Relaxed structures from a DFT study of a free-standing (110) film of 6 cation layers cut from rutile (P42/mnm) TiO2; 2×1 cell, bare, doped with 1 Al for Ti and 1 F for O per 38 Å² cell

They can include metastable forms, forms that only their symmetry keeps from distorting, and reference structures, such as a clean host or a free molecule. Many lattices were held, and may come from another functional. Learned potentials proposed many of the starting structures, and made any amorphous part.

A film (1 Al, 1 F, 47 O and 23 Ti atoms), relaxed in r2SCAN+rVV10:
72
Lattice="5.9013 0 0 0 6.4826 0 0 0 32.9" pbc="T T F"
O 2.938 3.234 7.011
O 5.889 3.234 7.011
Ti 1.462 3.233 8.069
Ti 4.413 3.233 8.069
O 1.463 1.214 8.188
O 4.413 1.214 8.188
O 1.463 5.253 8.191
O 4.413 5.253 8.191
Ti 2.938 6.475 8.533
Ti 5.889 6.475 8.532
O 2.938 3.234 9.559
O 5.889 3.234 9.559
O 2.939 6.479 10.321
O 5.889 6.479 10.321
Ti 2.939 3.236 11.376
Ti 5.89 3.236 11.376
O 1.464 1.953 11.565
O 4.414 1.953 11.564
O 1.463 4.521 11.561
O 4.414 4.521 11.561
Ti 1.463 6.477 11.73
Ti 4.415 6.477 11.73
O 2.939 6.478 12.877
O 5.889 6.478 12.876
O 2.939 3.242 13.561
O 5.889 3.242 13.561
Ti 1.465 3.242 14.73
Ti 4.415 3.242 14.73
O 1.464 1.265 14.858
O 4.414 1.265 14.858
O 1.464 5.219 14.862
O 4.414 5.219 14.863
Ti 2.941 0.001 15.013
Ti 5.891 0.001 15.022
O 2.938 3.242 16.109
O 5.89 3.242 16.108
O 2.938 0.007 16.871
O 5.891 0.006 16.872
Ti 2.94 3.249 17.964
Ti 5.89 3.248 17.964
O 1.464 1.982 18.121
O 4.415 1.982 18.118
O 1.463 4.514 18.117
O 4.414 4.514 18.114
Ti 1.47 0.008 18.248
Ti 4.409 0.008 18.246
O 2.94 0.006 19.412
O 5.888 0.006 19.423
O 2.945 3.252 20.1
O 5.888 3.252 20.101
Ti 1.465 3.253 21.248
Ti 4.416 3.253 21.261
O 1.458 1.291 21.4
O 4.419 1.288 21.423
O 1.458 5.211 21.403
O 4.42 5.215 21.425
Ti 2.936 0.011 21.63
Ti 5.891 0.011 21.55
O 2.946 3.251 22.646
O 5.895 3.251 22.656
O 0.03 0.013 23.418
O 2.877 0.012 23.419
Ti 2.935 3.254 24.447
Ti 0.023 3.252 24.455
Al 1.491 0.012 24.691
O 1.49 2.003 24.748
O 1.49 4.504 24.747
O 4.432 2.023 24.802
O 4.432 4.485 24.799
Ti 4.598 0.013 24.875
O 0.072 0.012 25.889
F 2.888 0.012 25.889

A film (1 Al, 1 F, 47 O and 23 Ti atoms), relaxed in r2SCAN+rVV10:
72
Lattice="5.9013 0 0 0 6.4826 0 0 0 32.9" pbc="T T F"
O 0.013 3.257 6.987
O 2.963 3.257 6.987
Ti 1.488 3.257 8.046
Ti 4.438 3.257 8.046
O 1.488 1.236 8.154
O 4.439 1.236 8.154
O 1.488 5.277 8.154
O 4.439 5.277 8.154
Ti 0.013 0.016 8.494
Ti 2.963 0.016 8.496
O 0.013 3.256 9.535
O 2.964 3.256 9.536
O 0.013 0.016 10.285
O 2.963 0.016 10.286
Ti 0.013 3.254 11.354
Ti 2.963 3.254 11.358
O 1.488 1.972 11.533
O 4.44 1.972 11.533
O 1.488 4.543 11.533
O 4.439 4.543 11.533
Ti 1.485 0.012 11.688
Ti 4.44 0.012 11.689
O 0.013 0.016 12.838
O 2.963 0.017 12.84
O 0.013 3.262 13.53
O 2.964 3.262 13.532
Ti 1.488 3.265 14.71
Ti 4.447 3.265 14.716
O 1.489 1.282 14.819
O 4.438 1.282 14.819
O 1.49 5.243 14.82
O 4.438 5.243 14.82
Ti 2.962 0.024 14.944
Ti 0.012 0.021 14.968
O 0.012 3.262 16.081
O 2.963 3.261 16.075
O 0.013 0.021 16.826
O 2.963 0.022 16.824
Ti 2.962 3.264 17.941
Ti 0.011 3.264 17.98
O 1.488 1.992 18.071
O 4.438 1.992 18.071
O 1.489 4.534 18.07
O 4.436 4.534 18.07
Ti 1.501 0.023 18.168
Ti 4.421 0.023 18.169
O 0.012 0.019 19.369
O 2.963 0.021 19.359
O 2.962 3.26 20.037
O 0.012 3.266 20.052
Ti 1.512 3.264 21.242
Ti 4.408 3.264 21.247
O 1.478 1.287 21.344
O 4.447 1.286 21.343
O 1.481 5.237 21.345
O 4.445 5.237 21.345
Ti 0.012 0.016 21.374
Ti 2.962 0.029 21.525
O 0.012 3.248 22.6
O 2.963 3.265 22.56
O 0.012 0.006 23.356
O 2.963 0.03 23.352
Ti 0.012 3.143 24.399
Al 2.962 3.265 24.37
O 1.527 2.053 24.694
O 4.399 2.053 24.694
O 1.539 4.503 24.702
O 4.386 4.503 24.702
Ti 1.413 6.414 24.7
Ti 4.511 6.413 24.7
O 0.012 0.018 25.842
F 2.962 0.04 25.913

A film (1 Al, 1 F, 47 O and 23 Ti atoms), relaxed in r2SCAN+rVV10:
72
Lattice="5.9013 0 0 0 6.4826 0 0 0 32.9" pbc="T T F"
O 0.008 3.254 6.992
O 2.959 3.254 6.993
Ti 1.483 3.254 8.051
Ti 4.435 3.254 8.051
O 1.483 1.233 8.159
O 4.434 1.233 8.159
O 1.483 5.275 8.158
O 4.434 5.275 8.158
Ti 0.007 0.013 8.498
Ti 2.958 0.013 8.499
O 0.007 3.254 9.541
O 2.958 3.254 9.54
O 0.007 0.013 10.289
O 2.957 0.013 10.289
Ti 0.007 3.254 11.364
Ti 2.957 3.254 11.359
O 1.482 1.97 11.537
O 4.432 1.97 11.537
O 1.482 4.54 11.538
O 4.431 4.54 11.538
Ti 1.48 0.012 11.692
Ti 4.434 0.012 11.692
O 0.006 0.014 12.842
O 2.957 0.015 12.844
O 0.005 3.256 13.537
O 2.956 3.256 13.534
Ti 1.484 3.258 14.717
Ti 4.425 3.259 14.718
O 1.482 1.276 14.825
O 4.43 1.276 14.825
O 1.482 5.237 14.823
O 4.431 5.237 14.823
Ti 2.957 0.017 14.947
Ti 0.006 0.016 14.971
O 0.006 3.257 16.078
O 2.957 3.258 16.086
O 0.006 0.012 16.829
O 2.957 0.013 16.828
Ti 0.004 3.257 17.944
Ti 2.954 3.259 17.987
O 1.48 1.983 18.072
O 4.435 1.982 18.072
O 1.478 4.526 18.077
O 4.435 4.526 18.077
Ti 1.496 0.018 18.172
Ti 4.415 0.018 18.171
O 0.006 0.016 19.377
O 2.957 0.012 19.36
O 0.006 3.244 20.04
O 2.957 3.244 20.054
Ti 4.456 3.235 21.246
Ti 1.45 3.235 21.253
O 1.475 5.221 21.344
O 4.439 5.221 21.344
O 1.483 1.27 21.354
O 4.431 1.27 21.354
Ti 0.005 6.474 21.375
Ti 2.956 0 21.53
O 0.007 3.24 22.57
O 2.958 3.263 22.591
O 0.007 0.008 23.359
O 2.958 6.464 23.36
Al 0.007 3.236 24.383
Ti 2.959 3.339 24.392
Ti 1.395 0.071 24.703
Ti 4.522 0.072 24.703
O 1.45 1.997 24.697
O 4.467 1.998 24.698
O 1.453 4.447 24.699
O 4.462 4.448 24.698
O 0.007 6.474 25.854
F 2.958 6.47 25.908

A film (1 Al, 1 F, 47 O and 23 Ti atoms), relaxed in r2SCAN+rVV10:
72
Lattice="5.9013 0 0 0 6.4826 0 0 0 33" pbc="T T F"
O 0.02 3.213 7.007
O 2.97 3.213 7.007
Ti 1.495 3.213 8.067
Ti 4.446 3.213 8.067
O 1.494 1.192 8.167
O 4.446 1.192 8.168
O 1.494 5.234 8.168
O 4.446 5.234 8.168
Ti 0.019 6.454 8.504
Ti 2.97 6.454 8.507
O 0.02 3.213 9.556
O 2.97 3.213 9.555
O 0.019 6.455 10.297
O 2.969 6.455 10.297
Ti 0.02 3.218 11.38
Ti 2.971 3.218 11.38
O 1.495 1.927 11.549
O 4.445 1.927 11.548
O 1.495 4.5 11.548
O 4.445 4.5 11.548
Ti 1.489 6.461 11.695
Ti 4.449 6.461 11.694
O 0.019 6.455 12.846
O 2.97 6.455 12.849
O 0.019 3.212 13.548
O 2.971 3.212 13.548
Ti 1.489 3.212 14.739
Ti 4.439 3.211 14.74
O 1.498 1.23 14.826
O 4.443 1.23 14.828
O 1.499 5.195 14.826
O 4.444 5.195 14.829
Ti 2.968 6.453 14.919
Ti 0.018 6.454 14.976
O 0.025 3.213 16.095
O 2.971 3.213 16.099
O 0.023 6.455 16.829
O 2.968 6.454 16.827
Ti 0.02 3.209 17.998
Ti 2.981 3.209 18.002
O 1.497 1.941 18.094
O 4.45 1.938 18.074
O 1.495 4.486 18.093
O 4.449 4.489 18.073
Ti 4.411 6.448 18.145
Ti 1.531 6.448 18.159
O 0.018 6.456 19.368
O 2.973 6.455 19.355
O 3.012 3.217 20.059
O 5.891 3.217 20.057
Ti 1.5 3.218 21.104
Al 4.453 3.22 21.272
Ti 5.85 6.463 21.261
O 1.495 1.247 21.381
O 4.459 1.255 21.374
O 1.496 5.187 21.382
O 4.458 5.181 21.375
Ti 2.949 6.455 21.582
O 3.032 3.217 22.573
O 5.871 3.218 22.574
F 0.019 6.457 23.355
O 2.979 6.458 23.432
Ti 0.019 3.216 24.334
Ti 2.978 3.216 24.328
O 1.495 1.977 24.686
O 4.452 1.978 24.714
O 1.496 4.455 24.686
O 4.451 4.453 24.715
Ti 1.542 6.457 24.891
Ti 4.403 6.457 24.901
O 0.025 6.457 25.887
O 2.969 6.458 25.993

A film (1 Al, 1 F, 47 O and 23 Ti atoms), relaxed in r2SCAN+rVV10:
72
Lattice="5.9013 0 0 0 6.4826 0 0 0 32.9" pbc="T T F"
O 2.948 3.226 7.022
O 5.898 3.226 7.022
Ti 1.472 3.225 8.08
Ti 4.423 3.225 8.08
O 1.472 1.205 8.193
O 4.423 1.205 8.193
O 1.472 5.246 8.196
O 4.423 5.246 8.195
Ti 2.948 6.467 8.535
Ti 5.899 6.467 8.535
O 2.949 3.225 9.57
O 5.899 3.225 9.57
O 2.949 6.47 10.325
O 5.899 6.47 10.325
Ti 2.949 3.227 11.389
Ti 5.9 3.227 11.389
O 1.474 1.943 11.57
O 4.424 1.943 11.571
O 1.473 4.513 11.566
O 4.424 4.513 11.567
Ti 1.474 6.468 11.728
Ti 4.425 6.468 11.73
O 2.948 6.467 12.879
O 5.9 6.468 12.879
O 0.001 3.234 13.566
O 2.948 3.234 13.567
Ti 1.476 3.23 14.747
Ti 4.427 3.23 14.747
O 1.474 1.252 14.858
O 4.424 1.252 14.852
O 1.474 5.212 14.867
O 4.425 5.213 14.862
Ti 0 6.473 15
Ti 2.951 6.473 15
O 2.953 3.231 16.113
O 5.895 3.231 16.113
O 2.956 0.005 16.869
O 5.891 0.005 16.869
Ti 0.004 3.248 17.993
Ti 2.941 3.248 17.993
O 1.472 1.973 18.109
O 4.423 1.973 18.135
O 1.472 4.518 18.084
O 4.423 4.514 18.122
Ti 1.472 0.006 18.223
Ti 4.422 0.011 18.212
O 0.005 6.478 19.414
O 2.94 6.479 19.414
O 0.041 3.279 20.072
O 2.902 3.279 20.072
Ti 4.422 3.414 21.085
O 1.471 1.285 21.339
Al 1.471 3.162 21.261
F 1.471 5.168 21.344
O 4.422 1.34 21.391
O 4.422 5.283 21.351
Ti 2.992 0.146 21.523
Ti 5.852 0.145 21.523
O 0.061 3.286 22.539
O 2.881 3.287 22.539
O 0.017 0.011 23.319
O 2.926 0.011 23.319
Ti 0.001 3.269 24.314
Ti 2.941 3.269 24.314
O 4.422 2.034 24.636
O 1.471 2.038 24.675
O 1.471 4.491 24.701
O 4.422 4.493 24.661
Ti 1.471 0.022 24.828
Ti 4.422 0.022 24.822
O 2.953 0.031 25.878
O 5.891 0.031 25.878

A film (1 Al, 1 F, 47 O and 23 Ti atoms), relaxed in r2SCAN+rVV10:
72
Lattice="5.9013 0 0 0 6.4826 0 0 0 32.9" pbc="T T F"
O 2.941 3.286 7.021
O 5.892 3.286 7.021
Ti 1.466 3.286 8.08
Ti 4.417 3.286 8.08
O 1.465 1.266 8.195
O 4.416 1.266 8.195
O 1.465 5.306 8.193
O 4.416 5.306 8.193
Ti 2.941 0.044 8.535
Ti 5.891 0.044 8.535
O 2.94 3.287 9.569
O 5.891 3.287 9.569
O 2.941 0.043 10.325
O 5.892 0.043 10.325
Ti 2.941 3.282 11.389
Ti 5.891 3.282 11.389
O 1.466 2 11.567
O 4.416 2 11.567
O 1.465 4.57 11.57
O 4.416 4.57 11.569
Ti 1.466 0.04 11.728
Ti 4.417 0.04 11.728
O 2.941 0.045 12.878
O 5.892 0.045 12.878
O 2.941 3.282 13.566
O 5.891 3.282 13.566
Ti 1.464 3.281 14.746
Ti 4.415 3.281 14.746
O 1.465 1.303 14.861
O 4.416 1.303 14.862
O 1.465 5.263 14.853
O 4.416 5.263 14.854
Ti 2.941 0.04 14.997
Ti 5.891 0.039 14.997
O 2.939 3.289 16.112
O 5.893 3.288 16.112
O 2.941 0.031 16.865
O 5.89 0.031 16.865
Ti 2.947 3.284 17.992
Ti 5.887 3.283 17.992
O 1.465 2.009 18.104
O 4.415 2.006 18.091
O 1.464 4.546 18.138
O 4.415 4.553 18.113
Ti 4.416 0.046 18.211
Ti 1.466 0.05 18.217
O 2.935 0.051 19.41
O 5.897 0.051 19.41
O 2.976 3.253 20.072
O 5.854 3.252 20.072
Ti 1.464 3.431 21.08
F 1.465 1.334 21.345
Al 4.415 3.182 21.269
O 1.464 5.276 21.319
O 4.415 1.275 21.362
O 4.416 5.195 21.39
Ti 3.029 6.448 21.521
Ti 5.801 6.45 21.521
O 2.97 3.236 22.537
O 5.86 3.236 22.537
O 0.01 0.036 23.32
O 2.919 0.036 23.32
Ti 2.941 3.26 24.315
Ti 5.889 3.26 24.315
O 1.464 2.039 24.68
O 4.415 2.038 24.684
O 1.464 4.492 24.652
O 4.415 4.495 24.655
Ti 1.465 0.024 24.818
Ti 4.415 0.025 24.83
O 2.942 0.016 25.879
O 5.889 0.016 25.879

A film (1 Al, 1 F, 47 O and 23 Ti atoms), relaxed in r2SCAN+rVV10:
72
Lattice="5.9013 0 0 0 6.4826 0 0 0 32.9" pbc="T T F"
O 2.938 3.225 7.026
O 5.889 3.225 7.023
Ti 1.462 3.224 8.084
Ti 4.416 3.224 8.084
O 1.462 1.203 8.188
O 4.413 1.203 8.186
O 1.462 5.245 8.191
O 4.413 5.245 8.19
Ti 2.938 6.466 8.526
Ti 5.888 6.466 8.527
O 2.938 3.223 9.569
O 5.887 3.223 9.576
O 2.939 6.47 10.317
O 5.885 6.469 10.318
Ti 2.938 3.226 11.386
Ti 5.887 3.227 11.407
O 1.464 1.94 11.567
O 4.41 1.94 11.572
O 1.463 4.513 11.561
O 4.41 4.513 11.565
Ti 1.461 6.467 11.712
Ti 4.411 6.467 11.72
O 2.933 6.464 12.871
O 5.891 6.465 12.869
O 2.93 3.236 13.559
O 5.893 3.235 13.566
Ti 1.436 3.23 14.706
O 4.412 1.247 14.83
Ti 4.333 3.227 14.807
O 1.459 1.25 14.852
O 1.457 5.214 14.868
O 4.416 5.216 14.854
Ti 2.945 6.467 14.973
Ti 5.894 6.482 14.971
O 2.974 3.225 16.117
O 5.883 3.224 16.117
O 2.957 0.012 16.853
O 5.866 0.018 16.86
Ti 0.143 3.377 17.926
Al 2.94 3.261 17.971
O 1.517 2.017 18.078
F 4.338 1.986 18.08
O 4.39 4.443 18.098
O 1.52 4.523 18.059
Ti 1.453 0.136 18.194
Ti 4.389 6.285 18.182
O 2.942 0.007 19.369
O 5.874 0.02 19.36
O 2.948 3.218 19.972
O 5.885 3.209 20.007
Ti 1.472 3.221 21.151
Ti 4.408 3.219 21.154
O 1.464 1.274 21.337
O 4.411 1.272 21.348
O 1.46 5.179 21.318
O 4.415 5.179 21.324
Ti 2.938 6.463 21.51
Ti 5.887 6.466 21.51
O 2.936 3.232 22.55
O 5.894 3.23 22.558
O 2.936 6.455 23.331
O 5.89 6.458 23.331
Ti 2.939 3.223 24.347
Ti 5.89 3.222 24.345
O 1.466 2 24.687
O 4.412 2 24.684
O 1.465 4.44 24.698
O 4.412 4.441 24.695
Ti 1.464 6.462 24.817
Ti 4.414 6.462 24.816
O 2.939 6.465 25.877
O 5.889 6.465 25.876

A film (1 Al, 1 F, 47 O and 23 Ti atoms), relaxed in r2SCAN+rVV10:
72
Lattice="5.9013 0 0 0 6.4826 0 0 0 32.9" pbc="T T F"
O 2.935 3.242 6.994
O 5.885 3.242 6.992
Ti 1.459 3.242 8.052
Ti 4.409 3.242 8.052
O 1.46 1.22 8.16
O 4.411 1.22 8.162
O 1.46 5.263 8.159
O 4.411 5.263 8.161
Ti 2.936 0.001 8.502
Ti 5.887 0.001 8.501
O 2.934 3.242 9.547
O 5.888 3.242 9.534
O 2.936 0 10.294
O 5.89 0 10.294
Ti 2.942 3.237 11.374
Ti 5.883 3.236 11.354
O 1.462 1.956 11.545
O 4.412 1.952 11.528
O 1.461 4.526 11.546
O 4.411 4.53 11.528
Ti 1.464 6.476 11.692
Ti 4.415 6.476 11.695
O 2.937 0 12.849
O 5.891 0 12.851
O 5.85 3.242 13.485
O 2.964 3.242 13.556
Ti 1.414 3.243 14.514
Al 4.431 3.242 14.692
O 1.459 1.281 14.847
O 4.406 1.29 14.838
O 1.46 5.203 14.848
O 4.407 5.193 14.839
Ti 3.028 6.48 14.947
Ti 0.033 0.004 14.955
O 5.827 3.242 16.012
F 3.034 3.241 16.063
O 2.954 0.001 16.853
O 5.895 0.002 16.851
Ti 0.003 3.242 17.787
O 1.492 1.993 18.036
O 1.492 4.493 18.035
O 4.416 1.988 18.076
Ti 2.961 3.245 18.123
O 4.416 4.498 18.075
Ti 1.491 0.003 18.157
Ti 4.436 0.003 18.199
O 0.011 0.002 19.384
O 2.946 0.002 19.387
O 0.004 3.242 20.084
O 2.947 3.244 20.061
Ti 1.449 3.229 21.236
Ti 4.454 3.229 21.232
O 1.478 1.291 21.375
O 4.425 1.291 21.369
O 1.478 5.195 21.378
O 4.426 5.195 21.372
Ti 0.002 6.474 21.528
Ti 2.951 6.474 21.535
O 2.953 3.242 22.624
O 5.899 3.242 22.625
O 0 0.005 23.358
O 2.953 0.004 23.363
Ti 0 3.244 24.429
Ti 2.951 3.245 24.409
Ti 1.475 0.004 24.848
Ti 4.426 0.004 24.848
O 1.474 2.026 24.755
O 4.429 2.026 24.757
O 1.473 4.464 24.753
O 4.429 4.464 24.754
O 0.001 0.003 25.908
O 2.951 0.002 25.908

A film (1 Al, 1 F, 47 O and 23 Ti atoms), relaxed in r2SCAN+rVV10:
72
Lattice="5.9013 0 0 0 6.4826 0 0 0 32.9" pbc="T T F"
O 0.014 3.234 7.012
O 2.966 3.234 7.012
Ti 1.49 3.231 8.073
Ti 4.44 3.231 8.073
O 1.49 1.208 8.162
O 4.441 1.208 8.168
O 1.49 5.253 8.172
O 4.441 5.253 8.177
Ti 0.016 6.473 8.503
Ti 2.965 6.473 8.504
O 0.018 3.227 9.558
O 2.962 3.227 9.558
O 0.022 6.48 10.298
O 2.96 6.48 10.298
Ti 0.009 3.248 11.39
Ti 2.971 3.247 11.39
O 4.442 1.945 11.544
O 4.441 4.528 11.524
O 1.491 1.944 11.566
O 1.49 4.524 11.552
Ti 1.491 0.01 11.686
Ti 4.442 0.008 11.687
O 0.009 6.469 12.854
O 2.973 6.469 12.854
O 3.003 3.263 13.52
O 5.879 3.262 13.52
Ti 1.491 3.388 14.553
Al 4.441 3.151 14.728
O 1.491 1.31 14.824
O 4.441 1.254 14.773
F 4.441 5.163 14.782
O 1.49 5.286 14.786
Ti 0.064 0.127 14.943
Ti 2.918 0.125 14.943
O 3.025 3.26 15.991
O 5.856 3.26 15.991
O 2.985 6.474 16.758
O 5.897 6.474 16.758
Ti 0.01 3.237 17.811
Ti 2.967 3.236 17.811
O 1.49 1.964 17.977
O 4.44 1.966 18.012
O 1.489 4.509 17.995
O 4.44 4.511 18.032
Ti 1.49 6.472 18.17
Ti 4.44 6.472 18.173
O 0.023 6.482 19.318
O 2.957 6.482 19.318
O 0.017 3.228 20.004
O 2.961 3.228 20.004
Ti 1.489 3.228 21.145
Ti 4.439 3.229 21.139
O 1.488 1.269 21.329
O 4.439 1.269 21.323
O 1.489 5.192 21.323
O 4.439 5.192 21.317
Ti 0.013 6.471 21.529
Ti 2.963 6.471 21.529
O 0.011 3.232 22.563
O 2.966 3.232 22.563
O 0.011 6.468 23.338
O 2.964 6.468 23.338
Ti 0.012 3.228 24.348
Ti 2.964 3.228 24.348
O 1.488 2.004 24.694
O 4.439 2.004 24.695
O 1.488 4.451 24.697
O 4.439 4.451 24.699
Ti 1.488 6.469 24.83
Ti 4.438 6.469 24.831
O 0.013 6.47 25.888
O 2.963 6.47 25.888
